Simulation summary

SbGaSe2Te (R3m) by PBE+D3(BJ)+SOC => computed band gap 0.00 eV
WMoO4 (P21/c) by LAK (remark: doubtful: it includes the strain energy of another functional's geometry) => formation energy -2.09 eV per atom
ordered CdS0.75Se0.25 (No. 166) by PET-OMAD-S (machine-learned potential) => volume 20.4 Å³ per atom
Sn1 Te2 Zn1 (No. 8) by MACE-MPA-0 (machine-learned potential) => formation energy -0.27 eV per atom